In-Ga-Zn oxide (amorphous, 1:1:4 metal atomic ratio), O atom (bonded to 1 In, 1 Ga and 1 Zn at 1.83 to 2.06 Å), defect-free, quenched sample 3 / HSE06 on r2SCAN geometries (remark: such values missed their lab check; a learned potential made the glass) / quadrupole coupling C_Q of ¹⁷O: -4.59 MHz
am-InGaZnO$_{4}$, O atom (bonded to 3 In at 2.09 to 2.18 Å), defect-free, quenched sample 8 / LAK on r2SCAN geometries (remark: such values missed their lab check; a learned potential made the glass) / quadrupole coupling C_Q of ¹⁷O: 4.78 MHz
amorphous In-Ga-Zn oxide (In:Ga:Zn = 4:1:1), O atom (bonded to 3 In; to 4 In without the defect; 3.67 Å from the defect) at an O vacancy (charge 0; the missing O was bonded to 4 In; nearest metals In at 1.7 Å, In at 1.9 Å, In at 2.4 Å, In at 2.7 Å and In at 3.5 Å) / HSE06 on r2SCAN geometries (remark: such values missed their lab check; a learned potential made the glass) / quadrupole coupling C_Q of ¹⁷O: 2.55 MHz
In-Ga-Zn oxide (amorphous, 2:1:1 metal atomic ratio), O atom (bonded to 2 In and 1 Ga; 3.61 Å from the defect) at an O vacancy holding one H (charge +1; as H on metal; the missing O was bonded to 2 In and 1 Ga; nearest metals In at 2.1 Å, In at 2.4 Å, Zn at 2.6 Å, Ga at 2.7 Å and Zn at 3.1 Å) / HSE06 on r2SCAN geometries (remark: such values missed their lab check; a learned potential made the glass) / quadrupole coupling C_Q of ¹⁷O: 6.28 MHz
In-Ga-Zn oxide (amorphous, 1:1:2 metal atomic ratio), O atom (bonded to 1 Ga and 3 Zn; 2.79 Å from the defect) at an O vacancy holding two H (charge +2; as one H on metal and a hydroxyl; the missing O was bonded to 1 In, 1 Ga and 2 Zn; nearest metals In at 2.0 Å, Zn at 2.2 Å, Zn at 2.4 Å, Ga at 2.6 Å and Zn at 3.5 Å) / HSE06 on r2SCAN geometries (remark: such values missed their lab check; a learned potential made the glass; includes a lasting rearrangement of the glass; the sign means little, as η is near 1) / quadrupole coupling C_Q of ¹⁷O: -3.35 MHz
amorphous In-Ga-Zn oxide (In:Ga:Zn = 3:2:1), O atom (bonded to 3 Ga; 2.90 Å from the defect) at an O vacancy (charge +2; the missing O was bonded to 2 In and 1 Ga; nearest metals In at 2.0 Å, In at 2.4 Å, Ga at 2.6 Å, Ga at 3.0 Å and Ga at 3.4 Å) / r2SCAN (remark: such values missed their lab check; a learned potential made the glass) / quadrupole coupling C_Q of ¹⁷O: 4.41 MHz / field-gradient asymmetry η: 0.37
In-Ga-Zn oxide (amorphous, 1:2:1 metal atomic ratio), O atom (bonded to 1 Ga and 2 Zn; 3.05 Å from the defect) at an O vacancy (charge 0; the missing O was bonded to 2 Ga and 1 Zn; nearest metals Ga at 1.5 Å, Ga at 1.6 Å, Zn at 2.1 Å, Zn at 3.4 Å and Ga at 3.5 Å) / r2SCAN (remark: such values missed their lab check; a learned potential made the glass) / quadrupole coupling C_Q of ¹⁷O: 5.02 MHz / field-gradient asymmetry η: 0.32
In-Ga-Zn oxide (amorphous, 5:1:6 metal atomic ratio), O atom (bonded to 2 In and 3 Zn; 3.75 Å from the defect) at interstitial H (charge -1; as a hydroxyl; nearest metals Zn at 2.1 Å, In at 2.4 Å, Zn at 2.5 Å, Zn at 2.6 Å and Zn at 2.9 Å) / HSE06 on r2SCAN geometries (remark: such values missed their lab check; a learned potential made the glass; the structure isn't a minimum in HSE06; it may ionize in a larger cell; metals trap two of the electrons, and in HSE06 such forms are almost never as stable as charge +1; includes a lasting rearrangement of the glass) / quadrupole coupling C_Q of ¹⁷O: -1.16 MHz
amorphous InGaO_x (In/Ga = 3/1), O atom (bonded to 1 In and 2 Ga at 1.81 to 2.10 Å), defect-free, quenched sample 2 / LAK on r2SCAN geometries (remark: such values missed their lab check; a learned potential made the glass) / quadrupole coupling C_Q of ¹⁷O: 4.42 MHz
amorphous InGaO_x (In/Ga = 1/1), O atom (bonded to 2 In and 1 Ga; to 3 In and 1 Ga without the defect; 3.24 Å from the defect) at an O vacancy (charge 0; the missing O was bonded to 2 In and 1 Ga; nearest metals In at 1.6 Å, In at 1.8 Å, Ga at 2.2 Å, Ga at 3.6 Å and Ga at 3.7 Å) / r2SCAN (remark: such values missed their lab check; a learned potential made the glass) / quadrupole coupling C_Q of ¹⁷O: 3.63 MHz / field-gradient asymmetry η: 0.46
am-Ga$_{2}$O$_{3}$, O atom (bonded to 3 Ga; 3.76 Å from the defect) at an O vacancy holding one H (charge -1; as H on metal; the missing O was bonded to 3 Ga; nearest metals Ga at 1.7 Å, Ga at 1.9 Å, Ga at 2.2 Å, Ga at 2.7 Å and Ga at 3.2 Å) / HSE06 on r2SCAN geometries (remark: such values missed their lab check; a learned potential made the glass; metals trap two of the electrons, and in HSE06 such forms are almost never as stable as charge +1) / quadrupole coupling C_Q of ¹⁷O: 6.29 MHz
amorphous InZnO_x (In/Zn = 1/2), O atom (bonded to 3 In and 1 Zn; 3.26 Å from the defect) at an O vacancy (charge +2; the missing O was bonded to 3 In and 1 Zn; nearest metals In at 2.3 Å, Zn at 2.5 Å, In at 2.7 Å, In at 3.2 Å and In at 3.3 Å) / r2SCAN (remark: such values missed their lab check; a learned potential made the glass) / quadrupole coupling C_Q of ¹⁷O: 1.91 MHz / field-gradient asymmetry η: 0.58
amorphous GaZnO_x (Ga/Zn = 1/5), O atom (bonded to 4 Zn; 3.48 Å from the defect) at an O vacancy (charge +2; the missing O was bonded to 4 Zn; nearest metals Zn at 2.3 Å, Zn at 2.7 Å, Zn at 2.8 Å, Zn at 3.4 Å and Zn at 3.7 Å) / LAK on r2SCAN geometries (remark: such values missed their lab check; a learned potential made the glass) / quadrupole coupling C_Q of ¹⁷O: 2.03 MHz
amorphous InZnO_x (In/Zn = 1/1), O atom (bonded to 1 In and 3 Zn; 2.93 Å from the defect) at an O vacancy holding one H (charge +1; as H on metal; the missing O was bonded to 1 In and 3 Zn; nearest metals Zn at 1.9 Å, In at 1.9 Å, Zn at 2.1 Å, Zn at 2.6 Å and Zn at 3.3 Å) / r2SCAN (remark: such values missed their lab check; a learned potential made the glass) / quadrupole coupling C_Q of ¹⁷O: 1.40 MHz / field-gradient asymmetry η: 0.62
In-Ga-Zn oxide (amorphous, 10:1:1 metal atomic ratio), O atom (bonded to 2 In and 1 Ga; 2.75 Å from the defect) at interstitial H (charge -1; as a hydroxyl; nearest metals Ga at 2.4 Å, In at 2.4 Å, Zn at 2.6 Å, In at 2.8 Å and In at 3.1 Å) / LAK on r2SCAN geometries (remark: such values missed their lab check; a learned potential made the glass; metals trap two of the electrons, and in HSE06 such forms are almost never as stable as charge +1; includes a lasting rearrangement of the glass) / quadrupole coupling C_Q of ¹⁷O: 5.05 MHz
In-Ga-Zn oxide (amorphous, 1:3:6 metal atomic ratio), O atom (bonded to 2 Ga and 1 Zn; 2.87 Å from the defect) at interstitial H (charge -1; as a hydroxyl; nearest metals Zn at 2.5 Å, Zn at 2.6 Å, Zn at 2.7 Å, Ga at 2.8 Å and Ga at 2.8 Å) / r2SCAN (remark: such values missed their lab check; a learned potential made the glass; metals trap two of the electrons, and in HSE06 such forms are almost never as stable as charge +1; the sign means little, as η is near 1) / quadrupole coupling C_Q of ¹⁷O: 5.31 MHz / field-gradient asymmetry η: 0.95
In-Ga-Zn oxide (amorphous, 2:1:2 metal atomic ratio), O atom (bonded to 1 In and 3 Zn; 3.34 Å from the defect) at an O vacancy holding one H (charge +1; as H on metal; the missing O was bonded to 2 In and 2 Zn; nearest metals Zn at 1.8 Å, Zn at 1.9 Å, In at 2.2 Å, In at 2.6 Å and Ga at 3.4 Å) / r2SCAN (remark: such values missed their lab check; a learned potential made the glass; the sign means little, as η is near 1) / quadrupole coupling C_Q of ¹⁷O: -1.92 MHz / field-gradient asymmetry η: 0.96
amorphous In2O3, O atom (bonded to 4 In; 3.09 Å from the defect) at interstitial H (charge -1; as a hydroxyl; nearest metals In at 2.6 Å, In at 2.7 Å, In at 2.8 Å, In at 2.9 Å and In at 2.9 Å) / LAK on r2SCAN geometries (remark: such values missed their lab check; a learned potential made the glass; it may ionize in a larger cell; metals trap two of the electrons, and in HSE06 such forms are almost never as stable as charge +1; includes a lasting rearrangement of the glass) / quadrupole coupling C_Q of ¹⁷O: 3.13 MHz
In-Ga-Zn oxide (amorphous, 1:3:2 metal atomic ratio), O atom (bonded to 1 In and 2 Ga; 2.94 Å from the defect) at interstitial H (charge -1; as H on metal; nearest metals Zn at 1.8 Å, In at 1.9 Å, Ga at 2.7 Å, In at 3.2 Å and Ga at 3.2 Å) / HSE06 on r2SCAN geometries (remark: such values missed their lab check; a learned potential made the glass; usually not the lowest form at this charge) / quadrupole coupling C_Q of ¹⁷O: 5.73 MHz
In-Ga-Zn oxide (amorphous, 4:2:3 metal atomic ratio), O atom (bonded to 2 In and 2 Zn; 3.63 Å from the defect) at interstitial H (charge -1; as a hydroxyl; nearest metals Zn at 2.3 Å, Zn at 2.3 Å, Zn at 2.5 Å, In at 2.7 Å and In at 3.1 Å) / r2SCAN (remark: such values missed their lab check; a learned potential made the glass; it may ionize in a larger cell; metals trap two of the electrons, and in HSE06 such forms are almost never as stable as charge +1) / quadrupole coupling C_Q of ¹⁷O: -2.66 MHz / field-gradient asymmetry η: 0.64
amorphous GaZnO_x (Ga/Zn = 5/1), O atom (bonded to 3 Ga and 1 Zn; 3.23 Å from the defect) at interstitial H (charge -1; as H on metal; nearest metals Zn at 1.7 Å, Ga at 1.7 Å, Zn at 3.1 Å, Ga at 3.2 Å and Zn at 3.2 Å) / LAK on r2SCAN geometries (remark: such values missed their lab check; a learned potential made the glass; usually not the lowest form at this charge; includes a lasting rearrangement of the glass) / quadrupole coupling C_Q of ¹⁷O: -2.06 MHz
In-Ga-Zn oxide (amorphous, 5:1:3 metal atomic ratio), O atom (bonded to 2 In, 1 Ga and 1 Zn; 3.82 Å from the defect) at an O vacancy (charge +2; the missing O was bonded to 3 In and 1 Zn; nearest metals In at 2.3 Å, In at 2.3 Å, Zn at 2.6 Å, In at 2.6 Å and In at 3.7 Å) / HSE06 on r2SCAN geometries (remark: such values missed their lab check; a learned potential made the glass) / quadrupole coupling C_Q of ¹⁷O: 2.06 MHz
In-Ga-Zn oxide (amorphous, 3:1:1 metal atomic ratio), O atom (of a hydroxyl; neighbours Ga at 1.88 Å (which has 4 O), In at 2.36 Å (5 O); H at 0.993 Å; 0.99 Å from the defect) at an O vacancy holding two H (charge +2; as one H on metal and a hydroxyl; the missing O was bonded to 3 In and 1 Ga; nearest metals Ga at 1.7 Å, In at 2.3 Å, In at 2.6 Å, In at 2.9 Å and In at 3.3 Å) / r2SCAN (remark: such values missed their lab check; a learned potential made the glass) / quadrupole coupling C_Q of ¹⁷O: 6.08 MHz / field-gradient asymmetry η: 0.40
amorphous In-Ga-Zn oxide (In:Ga:Zn = 3:1:2), O atom (bonded to 3 In at 2.10 to 2.22 Å), defect-free, quenched sample 5 / LAK on r2SCAN geometries (remark: such values missed their lab check; a learned potential made the glass) / quadrupole coupling C_Q of ¹⁷O: 5.31 MHz